DFT results

r²SCAN run on A15 V3Co, -1% isotropic strain within the (110) plane finished: calculated density = 7.240 g/cm³, average nearest-neighbor distance = 2.362 Å, minimum first-shell distance around V = 2.285 Å, distance from vanadium to the furthest atom in its first coordination sphere = 2.834 Å, perpendicular strain ε_⊥ along the (110) normal = 0.803 %
MACE-MPA-0 (machine-learned potential) run on monoclinic La2Y2PtCu3 [Cm] finished: average volume per atom = 23.7 Å³/atom
r²SCAN run on rhombohedral MgMnCo2 [R-3m] (remark: doubtful) finished: density of electronic states g(E) within roughly 0.4 eV on either side of the Fermi level = 0.767 states/eV per atom, C11 = 61.22 GPa, C12 = 52.34 GPa, C13 = 55.85 GPa, C33 = 224.5 GPa, C44 = 63.23 GPa
r2SCAN+rVV10 run on rhombohedral In4BaAs2 [R-3m] finished: density of electronic states g(E) within roughly 0.2 eV on either side of the Fermi level = 0.445 states/eV per atom